Calculated properties

crystal & symmetry & case & theory & remark & result \\
\hline
cubic Er$_{3}$InN & Pm-3m, No. 221 & - & HSE06 & - & lowest q = 0 optical phonon frequency ν$_{opt}$ (minus sign if imaginary) 109.3 1/cm \\
Cd$_4$Mo & Im$\bar{3}$m, cubic & on the lattice of MoIn4 & LDA & - & net magnetization 0.4 μB per atom \\
ordered PbS$_{0.25}$Te$_{0.75}$ & C2/m, monoclinic & +0.75% uniaxial strain along [010] & r2SCAN & - & calculated band gap 1.0 eV \\
ordered Hg$_{0.75}$Zn$_{0.25}$Te & I$\bar{4}$2m, tetragonal & - & GAM & - & volume 37 A^3/atom \\
Zr2N2Te & P63/mmc & at 15 GPa & PBEsol & - & DOS near E$_F$ (about ±0.2 eV) 0.091 states/eV per atom \\
rhombohedral BTO & - & +1.6% biaxial strain in the (11-20) plane, other dimensions held & rigid-ion Morse (force field) & doubtful & strain-induced change in total energy 7.774 meV/atom; mean in-plane stress (negative in compression) 5.853 GPa \\
cadmium tin arsenide (CdSnAs$_2$) & P$\bar{4}$m2, tetragonal & +1.2% biaxial strain in the (001) plane & mBEEF & - & strain-induced change in total energy 1.384 meV/atom; mean in-plane stress (negative in compression) 0.827 GPa \\
Pb4Bi2O & I4/mmm & on the lattice of Ca4Bi2O & TASK & - & DOS near E$_F$ (about ±0.2 eV) 0.138 states/eV per atom \\
NbTiGe & P$\bar{6}$2m, hexagonal & - & PET-OMAD-S (machine-learned potential) & - & volume 16 A^3/atom \\
ordered Na$_{0.5}$Li$_{0.5}$O & P$\bar{6}$m2, hexagonal & - & TPSS & - & m$_h$* (harmonic average over directions) 2.379 m₀ \\
zirconium dialuminide (ZrAl$_2$) & P6/mmm, hexagonal & - & PBEsol & doubtful & mean carrier speed at the Fermi energy 6.234 10⁵ m/s \\
BiInTe$_2$ & R3m, rhombohedral & - & r2SCAN & - & m$_h$* (harmonic average over directions) 0.244 m₀; Hill-averaged shear modulus G$_H$ 11.28 GPa; VRH Young's modulus 28.67 GPa; C$_{11}$ 45.15 GPa; C$_{12}$ 17.13 GPa \\
Ge$_3$C & R3m, rhombohedral & -2.25% uniaxial strain along [11-20] & r2SCAN & - & free-carrier plasma energy averaged over all directions 2.050 eV; (ρλ)_avg over directions 62.05 10⁻¹⁶ Ω m²; strain-induced change in total energy 4.050 meV/atom; σ$_{uniaxial}$ (tensile > 0) -3.314 GPa \\
MnPtTe$_4$ & P2/m, monoclinic & - & rVV10 & not the ground state & DOS near E$_F$ (about ±0.2 eV) 0.557 states/eV per atom; degree of spin polarisation around E$_F$ -13.69 %; Hill-averaged shear modulus G$_H$ 21.06 GPa; VRH Young's modulus 53.97 GPa; highest spin moment of any atom 3.101 Bohr magnetons; Poisson's ratio (Voigt–Reuss–Hill average) 0.281 \\
h-Al$_2$Ti & - & - & EAM (force field) & without LO-TO splitting & ω$_{max}$(Γ) 290 1/cm \\
PbGe$_3$Si$_8$ & P3m1, trigonal & - & PBEsol & doubtful; metallic, and in good metals electrons carry most of the heat; the lattice part leaves out scattering by electrons, so may be too high & average κ$_L$ at 300 K 15.87 W m⁻¹ K⁻¹; κ$_{lat}$ ⊥ c at 300 K 21.48 W m⁻¹ K⁻¹; c-axis component of the lattice thermal conductivity tensor at 300 K 4.640 W m⁻¹ K⁻¹ \\
ordered In$_{0.5}$Ga$_{0.25}$Al$_{0.25}$P & Pmm2, orthorhombic & - & GFN1-xTB (tight binding) & - & volume 24 A^3/atom \\
CuNiMg & Imma, orthorhombic & - & TM & doubtful: it includes the strain energy of another functional's geometry & ΔE$_f$ -0.1 eV/atom \\
bismuth sodium titanate (NaBiTi$_2$O$_6$) & P4mm, tetragonal & - & LDA+U & doubtful: it relaxed to a cell whose proportions differ from the given one's by over 8% & volume 12 A^3/atom \\
Cd$_2$Pd$_3$ & I4/mmm, tetragonal & - & PET-OMat-S (machine-learned potential) & - & C$_{44}$ 68.84 GPa; Poisson's ratio (Voigt–Reuss–Hill average) 0.355; aggregate compressional wave velocity V$_P$ 4.022 km/s; v$_t$ (polycrystal) 1.909 km/s; elastic Debye temperature θ$_D$ 248.2 K \\
SnHgAgCuSe$_4$ & I$\bar{4}$, tetragonal & - & MS2 & doubtful: it includes the strain energy of another functional's geometry & Cu$_2$HgSnSe$_4$–Ag$_2$HgSnSe$_4$ mixing energy (I$\bar{4}$2m endmembers as reference) -1.700 meV/atom \\
ZrHfCN & Pmn2$_1$, orthorhombic & - & PBEsol & - & bulk modulus 232 GPa \\
Ti2PdAl3 & R-3m & - & PBEsol & - & lowest q = 0 optical phonon frequency ν$_{opt}$ (minus sign if imaginary) 105.9 1/cm \\
HfZn$_2$O$_4$ & Cmmm, orthorhombic & - & r2SCAN & - & conduction-band effective mass 0.33 m₀ \\